First-principles data

- MnHgSeTe (P3m1), (11-20) surface, 8.8 Å film: DFT-LDA (remark: not the ground state) ionization potential 4.9 eV